DFT results

We ran transition-state theory on rev-vdW-DF2//r2SCAN+rVV10 on the reaction O-[C4H12NSi]* + WCl5 → O-WCl4* + [C4H12NSi]Cl at a full inhibitor layer of bis(dimethylamino)dimethylsilane (bound by SiMe2(NMe2)2 + H* → SiC4H12N* + C2H7N; 1.8 per nm²) on amorphous Al2O3 with 7.2 OH/nm² (surface cell area 1.11 nm², p = 10 Pa) (remark: not checked against measurements; from a constrained structure, not a true saddle; one patch of a glass that a learned potential made; the slab has a lower form; the true top may be higher; with estimated vibrations) and found that its Arrhenius activation energy of the reaction from the adsorbed state (400 °C) is 0.48 eV, its log10 of the rate constant of the reaction from the adsorbed state in s⁻¹ (400 °C) is 9.6, its log10 of the reverse rate constant in s⁻¹ (400 °C) is 7.8 and its log10 of the reaction probability per collision (400 °C) is -3.8. When the reaction O-H* + SiMe2Cl2 → O-SiMe2Cl* + HCl (SiMe2Cl2 = dichlorodimethylsilane) on methylated amorphous SiO2 with 2.8 Si-CH3/nm² and 1.4 OH/nm² (model of SiOCH) (surface cell area 1.45 nm², p = 10 Pa) is calculated with transition-state theory on optB88-vdW//r2SCAN+rVV10 (remark: r2SCAN+rVV10 missed its lab check on sticking probabilities; one patch of a glass that a learned potential made; the slab may have a lower form), the Arrhenius activation energy of the reaction from the adsorbed state (250 °C) is 1.13 eV, the log10 of the rate constant of the reaction from the adsorbed state in s⁻¹ (250 °C) is 0.7, the log10 of the reverse rate constant in s⁻¹ (250 °C) is -1.3 and the log10 of the reaction probability per collision (250 °C) is -9.4.